First-principles data

TiAl2 (Cmmm), (010) surface, 6.0 Å film by DFT (PBEsol) -> work function Φ 4.32 eV